{"formula": "Sb₂Se₃ (antimony selenide)", "case": "substitutional As impurity at the Se site (site 2 of 3) in a sheet, doped with 16.7% arsenic", "xc": "PBEsol", "remark": "doubtful", "work function [eV]": 5.0}
{"formula": "La₄BiSb (100)", "sg": "I4mm, No. 107", "case": "d_slab = 9.4 Å", "xc": "PBE", "work function [eV]": 2.8}
{"formula": "D019 Mg₃Sn (0001)", "case": "d_slab = 12.9 Å", "xc": "r2SCAN+SOC", "work function [eV]": 3.6}
{"formula": "L12 Ni₃Pd (111)", "case": "d_slab = 8.4 Å", "xc": "PBE", "work function [eV]": 5.0}
{"formula": "Cu₃Sn (0001)", "sg": "P6₃/mmc, No. 194", "case": "d_slab = 6.3 Å", "xc": "LDA", "work function [eV]": 4.9}
{"formula": "Au (gold)", "case": "(111)-oriented surface, d_slab = 7.1 Å", "xc": "PBEsol", "work function [eV]": 5.3, "expt.": "work function = 5.3 eV (single crystal, (111) face)"}
{"formula": "FeCoNi (100)", "sg": "I4mm, No. 107", "case": "d_slab = 3.7 Å", "xc": "WC", "work function [eV]": 3.9}
{"formula": "L10 NiFe", "sg": "P4/mmm", "case": "(101) surface, 10.1 Å film", "xc": "PBEsol", "work function [eV]": 5.1}
{"formula": "Zr₂SiGe (010)", "sg": "P2₁/m, No. 11", "case": "d_slab = 7.7 Å", "xc": "LDA", "work function [eV]": 3.5}
{"formula": "RuNiGe2", "sg": "P4/mmm", "case": "(110) surface, 6.4 Å film", "xc": "PBEsol", "work function [eV]": 4.7}
{"formula": "WMo2Si6", "sg": "C222", "case": "(001) surface, 13.2 Å film", "xc": "PBEsol", "work function [eV]": 4.3}
{"formula": "ReTe₂ (rhenium ditelluride)", "sg": "Pa3̄, No. 205", "case": "(110)-oriented surface, d_slab = 4.6 Å", "xc": "PBE", "work function [eV]": 4.3}
{"formula": "HfTiS₂Se₂", "sg": "Pm, No. 6", "case": "free-standing 2D crystal, 2-layer", "xc": "rev-vdW-DF2", "work function [eV]": 5.5}
{"formula": "Bi₂InSbTe₆", "case": "neutral missing Te atom (next to 3 Bi, 1 In and 2 Sb) in a sheet, simulation box of 20 atoms", "xc": "PW91", "remark": "doubtful", "work function [eV]": 4.6}
{"formula": "W3Mo2Si10", "sg": "C2/m", "case": "(100) surface, 8.3 Å film", "xc": "rVV10", "work function [eV]": 4.6}
{"formula": "Hf₂Ta₃C₅ (010)", "sg": "Immm, No. 71", "case": "d_slab = 4.5 Å", "xc": "PBE", "work function [eV]": 3.3}
{"formula": "ScSbSe₂Te", "sg": "R3m, No. 160", "case": "free-standing 2D crystal, 2-layer", "xc": "PBE+D3(BJ)", "remark": "doubtful", "work function [eV]": 5.5}
{"formula": "PtCuO2", "sg": "Pmna", "case": "(110) surface, 6.6 Å film", "xc": "PBE", "work function [eV]": 5.1}
{"formula": "LaSb (lanthanum antimonide)", "case": "(001) surface slab, around 13 angstroms thick, outermost lanthanum swapped out for lutetium", "xc": "LDA", "remark": "doubtful", "work function [eV]": 4.6}
{"formula": "C49 TiSi2", "sg": "Cmcm", "case": "(100) surface, 3.5 Å film", "xc": "PBE", "work function [eV]": 4.4, "expt.": "TiSi2 (Fddd): work function = 3.95 eV"}
{"formula": "HfZrCN (112̄0)", "sg": "P3m1, No. 156", "case": "d_slab = 8.0 Å", "xc": "PBEsol", "work function [eV]": 3.6}
{"formula": "FeNi₄ (001)", "sg": "Immm, No. 71", "case": "d_slab = 6.1 Å", "xc": "vdW-DF-cx", "work function [eV]": 4.8, "expt.": "FeNi4 (Fm-3m): work function = 5 eV"}
{"formula": "Co₃Ge₂ (112̄0)", "sg": "P6̄m2, No. 187", "case": "d_slab = 7.8 Å", "xc": "PBEsol", "work function [eV]": 4.9}
{"formula": "NiCoO2", "sg": "R-3m", "case": "(11-20) surface, 8.3 Å film", "xc": "PBE", "work function [eV]": 4.3}
{"formula": "L10 NiZn (110)", "sg": "P4/mmm, No. 123", "case": "d_slab = 9.6 Å", "xc": "PBE", "work function [eV]": 4.5}
{"formula": "TaNbN₂ (100)", "sg": "Imm2, No. 44", "case": "d_slab = 4.4 Å", "xc": "PBE", "work function [eV]": 4.0}
{"formula": "B1 lutetium monosulfide (110)", "case": "d_slab = 5.6 Å", "xc": "PBEsol", "work function [eV]": 3.2}
{"formula": "TiVSi₂ (100)", "sg": "Immm, No. 71", "case": "d_slab = 6.8 Å", "xc": "PBEsol", "work function [eV]": 4.1}
{"formula": "CuSe", "sg": "Pmmn", "case": "sheet, 1 layer", "xc": "LDA", "work function [eV]": 5.0}
{"formula": "TaC (tantalum carbide)", "case": "(001) surface slab, around 13 angstroms thick, outermost tantalum swapped out for zirconium", "xc": "PBE", "work function [eV]": 3.2}
{"formula": "alpha-WB", "sg": "I41/amd", "case": "(110) surface, 5.5 Å film", "xc": "PBEsol", "work function [eV]": 4.8}
{"formula": "rock-salt lutetium monoselenide (110)", "sg": "Fm3̄m, No. 225", "case": "d_slab = 9.8 Å", "xc": "PBE", "work function [eV]": 3.1}